Within the RPA on two polymorphs (on r²SCAN's orbitals), zirconium tantalum carbide (Zr₃TaC₄) (Pm3̄m, cubic) is found to have an E_RPA − E_RPA(other polymorph) of 37 meV atom⁻¹.